| crystal | system | functional | remark | enthalpy of the doublet transition state relative to the separated reactants at 298 K [kJ mol⁻¹] |
|---|---|---|---|---|
| gas-phase abstraction Ir(MeCp)(cod) + OH → Ir(cyclo[C(CH2)CHCHCHCH])(cod) + H2O | cod: 1,5-cyclooctadiene | PBE0-D3(BJ)//ωB97X-D3(BJ) | the same calculation in ωB97M-V missed its lab check on activation energies | -31.2 |